Computed values

We ran hybrid DFT (HSE06) on an O vacancy with added 2 F near the interface of SiO2 on Si0.75Ge0.25(001) strained to Si (0.3 Å into the Si0.75Ge0.25 from interface 1) (remark: one site in one model) and found that its net spin moment (charge state +2) is 0.00 μB.
We ran HISS on Cl_O in a-InGaZnO4 (cooling rate 270 K/ps) (at an O site originally bonded to Zn at 1.89 Å, Zn at 1.95 Å, Zn at 2.10 Å, In at 2.17 Å) (remark: a learned potential made the glass; not checked against measurements; one site in one model; includes a lasting rearrangement of the glass) and found that its Fermi level, counted upwards from the conduction band minimum, at which the ion takes two electrons and parts into a neutral O vacancy and a distant ion (charge +1) is 0.67 eV.
When H absorbed interstitially just under the (111) surface of Pd (the most weakly bound atom of an adsorbed layer of 10.1 H atoms/nm² (6 per cell), with the others left on the surface, most stable site 2.15 to 4.3 Å deep) is calculated with BEEF-vdW on rescaled rev-vdW-DF2 geometries (remark: the same calculation in rev-vdW-DF2 missed its lab check on pure metals), the energy relative to H on the surface is 0.38 eV.
We ran r2SCAN ΔSCF on r2SCAN+rVV10 geometries on an N atom (bonded to 2 C and Mo, and to Mo of the surface; one of 2 alike) of intact adsorbed Mo(NtBu)2(NMe2)2 on bare Mo(110) (coverage 0.65 per nm²) (remark: not checked against measurements; at best metastable, as a reacted form is lower) and found that its core-level N 1s binding-energy shift (relative to N bonded to 2 C and Mo in gaseous Mo(NtBu)2(NMe2)2, after adding the adsorbate-free surface's work function) is 0.11 eV, its initial-state part of the N 1s shift (relative to N bonded to 2 C and Mo in gaseous Mo(NtBu)2(NMe2)2, after adding the adsorbate-free surface's work function) is 2.12 eV and its final-state (screening) part of the N 1s shift (relative to N bonded to 2 C and Mo in gaseous Mo(NtBu)2(NMe2)2, after adding the adsorbate-free surface's work function) is -2.01 eV.
When cadmium-doped wurtzite ZnS (4.17% of cation sites) (stress-free, one quasi-random Zn46Cd2S48 cell) is calculated with DFT-LDA (remark: not checked against measurements), the electromechanical coupling kt² is 0.3 %.
We ran RPBE//rev-vdW-DF2 on the reaction AlCl3* → AlCl2* + Cl* on Al-terminated Ni2Al3(10-11) (remark: this method puts whole depositions too far uphill) and found that its reaction energy (each species adsorbed separately) is -0.02 eV.
When the fluorine–hafnium complex (F(O)–Hf(Si)) in α-quartz SiO2 (charge 0, spin 1/2, about C1 symmetry) is calculated with PBEsol on HSE06 geometries (remark: this charge is never the stable one), the net spin on all the F atoms is 0.13 electrons, the net spin on all the Hf atoms is 0.15 electrons, the net spin on all the O atoms is 0.26 electrons and the net spin on all the Si atoms is 0.46 electrons.
When a (10-10) slab in vacuum with 6 cation layers cleaved from bulk wurtzite ZnO (space group P6_3mc) (2×1 cell, bare, doped with 1 Ga for Zn and 1 N for O per 34 Å² cell, dopants in the middle layers) is calculated with LDA on r2SCAN+rVV10 geometries (remark: not checked against measurements), the solution energy (taking up β-Ga2O3 and NH3 and giving off wurtzite ZnO and H2O) is 1.444 eV per Ga and the magnitude of the change on doping in the vacuum-level step is 0.39 eV.
We ran a collision-limit estimate on ωB97M(2)//PBE0-D3(BJ) with Lindemann falloff on the gas-phase reaction Rh2Cl2(CO)4 → Rh2Cl2(CO)3 + CO (remark: not checked against measurements) and found that its log10 of an upper bound on the rate constant in s⁻¹ (300 °C, in 100 Pa of N2) is -1.8.
We ran PBEsol on rescaled r2SCAN geometries on a free-standing 0.64 nm thick (010) film of AlCu3 (#59) (with the a axis shorter than b, 5 atomic layers, both faces Al/Cu-terminated, 300 K, current along [001]) (remark: not checked against measurements) and found that its ballistic conductance per width (Fermi level shifted by -0.2 eV) is 8.38 G₀/nm, its ballistic conductance per width (Fermi level shifted by -0.1 eV) is 8.58 G₀/nm, its ballistic conductance per width (Fermi level shifted by +0.1 eV) is 7.27 G₀/nm and its ballistic conductance per width (Fermi level shifted by +0.2 eV) is 8.00 G₀/nm.
When an O atom (bonded to 3 In at 2.07 to 2.15 Å) in amorphous In-Ga-Zn oxide (In:Ga:Zn = 10:1:1) (defect-free, quenched sample 5) is calculated with LAK on r2SCAN geometries (remark: such values missed their lab check; a learned potential made the glass), the quadrupole coupling C_Q of ¹⁷O is 4.59 MHz.
When an O atom (bonded to 1 Ga and 3 Zn; 2.94 Å from the defect) at an O vacancy holding one H (charge +1; as H on metal; the missing O was bonded to 1 Ga and 3 Zn; nearest metals Zn at 1.7 Å, Zn at 2.3 Å, Zn at 2.5 Å, Zn at 2.6 Å and Ga at 3.3 Å) in amorphous Ga-Zn oxide (Ga:Zn = 1:2) is calculated with LAK on r2SCAN geometries (remark: such values missed their lab check; a learned potential made the glass; includes a lasting rearrangement of the glass), the quadrupole coupling C_Q of ¹⁷O is -0.78 MHz.
When copper replacing aluminum (Cu(Al)) in α-Al2O3 (net spin 2 μB at charge 0 and 1 μB at charge -1) is calculated with DFT (r2SCAN), the mass-weighted displacement ΔQ between the charge states (0/-1) is 1.37 amu^½ Å and the largest displacement of an atom between the charge states (0/-1) is 0.10 Å.
We ran LAK on r2SCAN geometries on an O atom (bonded to 1 In, 2 Ga and 1 Zn; 2.51 Å from the defect) at an O vacancy with one H 3.5 Å away (charge -1; as H on metal; the missing O was bonded to 1 In and 2 Ga; the metals nearest to the vacant site are In at 1.5 Å, Ga at 1.7 Å, In at 2.6 Å, Ga at 2.9 Å and Ga at 3.2 Å) in amorphous multicomponent oxide with In, Ga and Zn cations in a mole ratio of 1:2:1 (remark: such values missed their lab check; a learned potential made the glass; metals trap two of the electrons, and in HSE06 such forms are almost never as stable as charge +1) and found that its quadrupole coupling C_Q of ¹⁷O is 1.51 MHz.
When an O atom (bonded to 4 Hf at 2.02 to 2.56 Å; 3.6 Å from the defect's centre; 3.3 Å into the amorphous HfO2 from the electrode's outer plane) at an O vacancy (3.8 Å into the amorphous HfO2 from the electrode's outer plane) in a stack of amorphous HfO2 between Ti3AlC(001) electrodes is calculated with r2SCAN ΔSCF (remark: atoms' shifts narrowly missed their lab check; one small model of the interface; the stack's own moments are left out; the oxide's binding energies are probably too high), the core-level O 1s binding energy (from the Fermi level, calibrated to one measured line) is 531.28 eV.
We ran rev-vdW-DF2 on the dissociation of adsorbed CHCHCC into adsorbed CCHCC and H on the Al/Ru-terminated RuAl(110) surface (remark: not checked against measurements) and found that its reaction energy (each species adsorbed separately) is 0.08 eV.